* alpha′-Ag3In (Pm-3m), (311) surface, 5.0 Å film: r2SCAN (remark: doubtful) mean density of states in a window of roughly ±0.2 eV centred on EF 0.269 states/eV per atom
* ScIrAl2(001) (Cmcm, orthorhombic), 7.0 Å slab: r2SCAN γ_surf 1.7 J m⁻²
* MgNi2As(010) (Cmcm, orthorhombic), 4.8 Å slab: r2SCAN E_vac − EF 4.0 eV
* Hf2ZrTaS8 (C2/m, monoclinic), sheet, 2 ML: r²SCAN+D3(BJ) average distance from each atom to its closest neighbor 2.499 Å, thickness excluding van der Waals radii 8.852 Å, average interlayer distance d 5.894 Å
* Ta6Nb2CN3 (P2/m, monoclinic), neutral tantalum vacancy defect (v(Ta)) (site 1 of 3), 24-atom simulation cell: HSE03 mean density of states in a window of roughly ±0.4 eV centred on EF 0.343 states/eV per atom
* ordered Sn0.0625Si0.4375Ge0.5 (P3m1, trigonal), neutral tin-on-silicon antisite defect (Sn(Si)) (site 1 of 3), 32-atom cell, μi = μi(pure element): MACE-MPA-0 (machine-learned potential) defect formation energy 0.3 eV
* A15 Mo3Pt, substitutional tungsten on the molybdenum site (W(Mo)), 1 of 24 replaced: r2SCAN ΔE_sub 0.2 eV
* σ-nickel pyrophosphate: PBEsol+DMFT (remark: not the ground state) largest persistent d-electron local moment in the paramagnet 1.897 μ_B, largest unscreened (instantaneous) d-shell local moment 1.924 μ_B
* Hg3ZrSe2Br6(001) (P21/c, monoclinic), 20.3 Å slab: HSE06 ionization potential (IP) 6.6 eV
* CoPd3Si4 (Pm, monoclinic), substitutional gallium on the silicon site (Ga(Si)) (site 4 of 4), 1 of 16 replaced: HSE06 (remark: doubtful: it includes the strain energy of another functional's geometry) ΔE_sub -0.1 eV
* SrZn2Al5 (Immm), Ga substituting for Al (7-fold site), 1 in 20: MACE-MPA-0 (machine-learned potential) ΔE_sub -0.1 eV
* Pt2CuZn (I4/mmm, tetragonal): HSE06 mean density of states in a window of roughly ±0.4 eV centred on EF 0.266 states/eV per atom
* VCo6Ge6(10-11) (P6/mmm, hexagonal), 3.7 Å slab: PET-OMat-S (machine-learned potential) γ_surf 1.3 J m⁻²
* LuRhSn(10-10) (P-62m, hexagonal), 19.5 Å slab: PBEsol γ_surf 1.6 J m⁻²
* Sc3In3AlN7 (R3m, rhombohedral), neutral aluminum-on-scandium antisite defect (Al(Sc)) (site 3 of 3), 42-atom simulation cell: DSH calculated largest energy gap near the Fermi level 2.649 eV, calculated energy of the lowest unoccupied state relative to the highest occupied state 2.649 eV
* Mg5Y6Bi (Immm), neutral Y vacancy (next to 1 Bi, 7 Mg and 6 Y), 24-atom cell, from the pure elements: PET-OMat-S (machine-learned potential) defect formation energy 1.4 eV
* Ti4In3, (0001) film, ~12 Å thick ({0001} of the parent hexagonal lattice), outermost In replaced by Mg: PBEsol E_vac − EF 4.2 eV
* MnFe2Al3 (P4/mmm, tetragonal): PBEsol+DMFT largest persistent d-electron local moment in the paramagnet 2.121 μ_B, largest unscreened (instantaneous) d-shell local moment 2.652 μ_B
* CaAg2SiSe4 (I222, orthorhombic): HISS calculated direct band gap 1.764 eV
* In4N3P (P3m1, trigonal), neutral indium vacancy defect (v(In)) (site 2 of 4), 32-atom cell, μi = μi(pure element): PET-MAD-S 1.6 (machine-learned potential) defect formation energy 5.7 eV
* Y3Cu2Zn4(001) (C2/m, monoclinic), 22.7 Å slab: r2SCAN calculated energy gap 0.0 eV
* YScSb (P4/nmm), (100) surface, 8.6 Å film: r²SCAN+SOC γ_surf 1.2 J m⁻²
* CuSe (copper(II) selenide) (Cmcm, orthorhombic), substitutional bromine on the selenium site (Br(Se)) (4-fold site), 1 of 18 replaced: HSE06 mean density of states in a window of roughly ±0.4 eV centred on EF 0.290 states/eV per atom
* Sr5MgIn4(110) (P4/mmm, tetragonal), 11.4 Å slab: PBEsol E_vac − EF 2.9 eV
* Ti6CN3 (P21/m, monoclinic): rVV10 mean density of states in a window of roughly ±0.4 eV centred on EF 0.493 states/eV per atom
* LaPt2B (P3212, trigonal): r2SCAN mean density of states in a window of roughly ±0.4 eV centred on EF 0.298 states/eV per atom
* Zr5C2N3(110) (I4/mmm, tetragonal), 4.6 Å slab: r²SCAN+rVV10 γ_surf 1.9 J m⁻²
* Bi2Te2Se (C2/m, monoclinic): r²SCAN+D3(BJ) mean atomic volume 33 Å^3/atom
* TiHf2NbO8 (Cmmm, orthorhombic), neutral lithium in an interstitial position (Li(i)), 24-atom simulation cell: r²SCAN+D3(BJ) net spin magnetisation per cell 3 μ_B, largest local spin magnetic moment μ_spin 0.558 μ_B
* CuPd6AuSn4 (P-3m1, trigonal): HSE06 calculated energy gap 0.0 eV
* Ca2CrNbO6(010) (P21/c, monoclinic), 5.5 Å slab: HSE06 (remark: not the ground state) ionization potential (IP) 5.4 eV
* K2SbBr5(100) (C2, monoclinic), 11.8 Å slab: PBEsol γ_surf 0.1 J m⁻²